Cu₄Te₂SeCl (space group No. 121) was studied in r²SCAN+rVV10, where its net magnetization equals 0.00 μB/atom.

Within r²SCAN, Gd₃CeO₆ (space group No. 206) (remark: the magnetic order is undecided) is found to have a maximum magnetic moment on an individual atom of 6.86 Bohr magnetons, a magnetic polarization J of 0.07 T and a magnetic energy difference ΔE = E_other − E_FM (lowest-energy other order) of -2 meV per magnetic atom.

Au₂Ac (space group No. 191) was studied in r²SCAN+rVV10, where its mass per unit volume equals 13.31 g/cm³, its energy relative to the most stable decomposition products equals -60 meV atom⁻¹, its cohesive energy (E_coh) equals 4.71 eV per atom and its electronic DOS g(E_F) equals 0.55 per eV per atom.

ZrGaF₇ (space group No. 62) was studied in r²SCAN, where its enthalpy of formation equals -3.52 eV per atom.

The (201) surface of Co2ScO2(BO3) (space group Pbam) was studied in r²SCAN, where its E_vac − E_VBM equals 4.50 eV.

Cd7Te6S (space group R3m) was studied in r²SCAN+rVV10, where its calculated minimum direct band gap equals 0.78 eV.

Fe2TaGe (space group Fm-3m) was studied in r²SCAN, where its mass per unit volume equals 11.64 g/cm³, its energy relative to the most stable decomposition products equals 108 meV atom⁻¹, its cohesive energy (E_coh) equals 5.40 eV per atom and its electronic DOS g(E_F) equals 0.26 per eV per atom.

Within r²SCAN, ScHf3N5 (space group Cm) is found to have a volume of 12.8 Å3/atom.

Within RPBE, half-Heusler PdMgSb (slab: large) is found to have a RPBE-calculated hydrogen adsorption energy ΔE_H* of 0.02 eV, a RPBE-calculated adsorption energy E_ads for CO of -0.74 eV and an energy of adsorption of H minus that of CO using the Hammer–Hansen–Nørskov revised PBE (RPBE) functional of 0.76 eV.

GeSe₂O₆ (space group No. 205) was studied in r²SCAN+rVV10, where its mass per unit volume equals 4.67 g/cm³, its energy relative to the most stable decomposition products equals -38 meV atom⁻¹ and its cohesive energy (E_coh) equals 4.13 eV per atom. As measured, it has a density of 4.64 g/cm³ (β, cubic, single crystal, X-ray density from lattice parameters).

Al₂Mg₁₃O₁₆ (space group No. 12) was studied in r²SCAN, where its mass per unit volume equals 3.61 g/cm³, its energy relative to the most stable decomposition products equals 85 meV atom⁻¹ and its cohesive energy (E_coh) equals 5.37 eV per atom.

The (101̄0) face of Al₃Ca (space group No. 194) was studied in r²SCAN+rVV10, where its surface energy per unit area equals 0.86 J m⁻².